Computed values

We ran HSE12s on the Pt_Cu defect (6-fold site) in LaCu7O12 (space group #204) (1 in 14) (remark: doubtful: the cells may be in different spin or electronic states, so their differences needn't come from the stated change) and found that its mean density of states in a window of roughly ±0.4 eV centred on E_F is 0.180 states/eV per atom.

We ran SevenNet-l3i5 (machine-learned potential) on Pd20Te7 (space group #148) and found that its ΔE_f is -0.30 eV/atom.

We ran DFT-PBEsol on the (11-20) surface of Mn2SnF6 (space group P-31m) (11.1 Å film) and found that its maximum atom-resolved spin moment is 4.306 μB.

When the Ba_Nb defect in bcc columbium (3.12% Ba) is calculated with DFT-PBEsol, the mean density of states in a window of roughly ±0.4 eV centred on E_F is 1.346 states/eV per atom.

We ran DFT (r2SCAN) on ScTaCo2Bi2(100) surface (space group #31) (8.6 Å film) and found that its CBM depth below vacuum is 3.91 eV.

We ran DFT (LDA) on Ge5Te6 (space group #12) and found that its mean density of states in a window of roughly ±0.4 eV centred on E_F is 0.477 states/eV per atom.

When the Mg_In defect in InAl4AsSb4 (space group #160) (1 in 4) is calculated with SOGGA11 (remark: doubtful), the total spin moment per cell is 0.121 μB and the maximum atom-resolved spin moment is 0.010 μB.

When the Ag_Pt defect (site 1 of 2) in YRh2Pt (space group #12) (1 in 9) is calculated with SevenNet-0 (machine-learned potential), the substitution energy E_sub is 1.47 eV.